## ordered W₁.₅Mo₁.₅Al [Pmm2]
PET-OMAD-S (machine-learned potential) results
bulk modulus B_0: 239 GPa